Calculated properties

Task: estimate the r2SCAN on r2SCAN+rVV10 geometries result for one H2 molecule in B-doped silica glass with B/Si = 4/15 (simulated as Si30B8O72) (at the bottleneck of one simulation cell, within a ring of 7 Si and 7 O, centered 2.06 Å from the nearest atom of the unperturbed glass, shortest contact H···O 2.16 Å) (remark: not checked against measurements; the glass is a bond-switching model).
Answer: barrier to permeation (highest point of the easiest path through the glass, relative to the free gas) 0.43 eV and barrier to diffusion (highest point of the easiest path through the glass, relative to the lowest site) 0.48 eV

Task: estimate the rev-vdW-DF2 result for the step with initial state cyclo[CCCH(O)CHCHCH]* and final state CCHCHCHCH(C)O* on Ru (10-15).
Answer: C-C distance in the transition state (breaking bond) 2.00 Å, magnitude of the transition state's imaginary frequency (rigid slab) 335 cm-1, net Bader charge on the adsorbate in the transition state -1.48 e and zero-point correction to the forward barrier -0.06 eV

Q: What does ωB97M-V//r2SCAN+rVV10 give for the reaction O-H* + hexyne → O-(hexyne·H)* (hexyne = 3-hexyne) on β-Si3N4(0001) surface with OH and NH densities of 6.0 and 6.0 nm⁻², respectively (supercell area of 1.50 nm²) (remark: not checked against measurements; the slab has a lower form)?
A: The reaction energy (from the separated reactants to the adsorbed products, with the surface annealed) is -1.47 eV.

Q: What does PBE0-D3(BJ)/SMD//B3LYP-D4 with 12 explicit outer waters give for the aqueous equilibrium [Al(H2O)6]³⁺ + C2H4O7P2⁴⁻ ⇌ [Al(C2H4O7P2)(H2O)4]⁻ + 2 H2O (ligand, in any protonation state: 1-hydroxyethane-1,1-diphosphonate) (remark: the same calculation in ωB97M-V/SMD missed its lab check; the method's mean absolute error on like measurements is 2.2 log units)?
A: The log10 of the binding constant at 25 °C is 23.5.